1. OH-terminated bixbyite In₂O₃(111) with a bridging OH density of 3.4 nm⁻², surface In atom (bonded to 5 O; 1.5 Å below the adsorbate-free surface's top heavy atom) beside the adsorbed product of the step O-H* + Hf(NEtMe)4 → O-Hf(NEtMe)3* + HNEtMe, coverage 0.56 per nm²: r2SCAN ΔSCF on r2SCAN+rVV10 geometries (remark: its lab check passed, but had no case like this; the product may have lower forms) ΔBE_initial(In 3d5/2) vs. substrate peak 0.38 eV